{"formula": "epsilon-Ti2N", "sg": "P42/mnm", "case": "(110) surface, 6.9 Å film", "xc": "r2SCAN", "density of states within about 0.2 eV of the Fermi energy [states/eV per atom]": 0.785}
{"formula": "trigonal Hf2ZrTiN4(11-20)", "sg": "P3m1", "case": "7.7 Å slab", "xc": "SOGGA", "density of states within about 0.2 eV of the Fermi energy [states/eV per atom]": 0.552}
{"formula": "monoclinic Sr6GeN2(010)", "sg": "C2/m", "case": "7.9 Å slab", "xc": "optB88-vdW", "density of states within about 0.2 eV of the Fermi energy [states/eV per atom]": 0.576}
{"formula": "rhombohedral Ta2Mo5(10-11)", "sg": "R-3m", "case": "3.8 Å slab", "xc": "HSE12s", "density of states within about 0.2 eV of the Fermi energy [states/eV per atom]": 0.933}